Calculated properties

ClF3 adsorbed on α-cristobalite SiO2(101) with 4.9 single silanols per nm², coverage 0.61 per nm², intact; rev-vdW-DF2//r2SCAN+rVV10 (remark: the same calculation in r2SCAN+rVV10 missed its lab check; at best metastable, as a reacted form is lower in r2SCAN+rVV10); adsorption energy (negative if bound) -0.64 eV
AlEt3 adsorbed on Mo(110), with half a layer of O in threefold hollows (2×1), molecular adsorption, coverage 0.89 nm⁻²; rev-vdW-DF2 (remark: not checked against measurements; counts from the monomer, though the vapour can be largely dimers; at best metastable, as a reacted form is lower in r2SCAN+rVV10); adsorption energy (negative if bound) -1.53 eV
Ru(EtCp)2 adsorbed on bare α-Al2O3(0001), molecular adsorption, coverage 0.73 nm⁻²; RPBE-D3//r2SCAN+rVV10 (remark: not checked against measurements); adsorption energy (negative if bound) -1.68 eV
W(CO)$_6$ on OH/H-terminated Si(100)-(2×1), one of each per dimer, with the OH groups all on one side of the dimer row, molecular adsorption, coverage 0.85 nm⁻²; r2SCAN+rVV10 (remark: not checked against measurements); adsorption energy (negative if bound) -0.49 eV
AlMe3 adsorbed on amorphous HfO2 with 6.7 OH per nm², molecular adsorption, coverage 0.84 nm⁻²; ωB97M-V//r2SCAN+rVV10 (remark: not checked against measurements; one small patch, and a learned potential made the glass; counts from the monomer, though the vapour can be largely dimers; a bond of the surface opens); adsorption energy (negative if bound) -1.65 eV
NO adsorbed on the (0001) face of β-Si$_3$N$_4$ carrying 6.0 × 10¹⁴ cm⁻² NH$_2$ and 6.0 × 10¹⁴ cm⁻² NH, molecular adsorption, coverage 0.67 nm⁻²; r2SCAN+rVV10 (remark: not checked against measurements); adsorption energy (negative if bound) -0.22 eV